- LaNi$_{3}$Zn$_{2}$ (#191): r2SCAN density 8.10 g/cm³, energy above competing phases 30 meV/atom, cohesive energy 3.81 eV/atom, states at Fermi level 0.47 per eV per atom
- Nb2PtTe7 (C2/m): r2SCAN+D4 volume 27.9 Å³/atom
- MnFe$_{5}$Ga$_{4}$ (#47): r2SCAN shear modulus 40 GPa, Young's modulus 109 GPa
- Hg2BeTe3 (Cc): derived from HSE06, and from the study of doping limits (r2SCAN+rVV10, against HSE06's band edges) span between the two doping limits 1.29 eV
- Ag$_{5}$Hg$_{4}$P$_{8}$Cl$_{5}$ (#12): r2SCAN+rVV10 calculated band gap 1.37 eV
- Rb$_{2}$MnAs$_{2}$ (#72): r2SCAN volume 33.1 Å³/atom
- Zr3Ge2 (P4/mbm): r2SCAN+rVV10 density 7.20 g/cm³, cohesive energy 6.13 eV/atom, states at Fermi level 0.756 per eV per atom
- Mg$_{2}$HfZr$_{2}$ (#166): r2SCAN energy of formation 0.04 eV/atom
- layered perovskite Rb$_{2}$MgF$_{4}$: HSE06 calculated band gap 8.60 eV
- Ca$_{2}$Pt$_{4}$Zn$_{3}$ (#64): r2SCAN bulk modulus 121 GPa
- YIn(PO$_{4}$)$_{2}$ (#119): r2SCAN+rVV10 net moment 0.00 μB/atom
- Zr$_{10}$Hg$_{3}$Sb$_{3}$ (#189): r2SCAN shear modulus 59 GPa, Young's modulus 151 GPa